Simulation summary

We ran HSE06 on C on O's site next to N on O's site in HfO2 in Pca21 (in its lowest form at each charge) (remark: the supercell may bias an open shell's anisotropy; not checked against measurements) and found that its biaxial strain coefficient of the formation energy, (001) plane, tensile strain positive, charge state q = 0 is -322 meV/% and its dE_f/dε (uniaxial stress ∥ [100], tensile ε > 0, q = 0) is -129 meV/%.